Simulation summary

Task: estimate the LDA result for rhombohedral Sc$_2$YInO$_6$ (space group R3, #146).
Answer: m$_e$* 0.52 m_e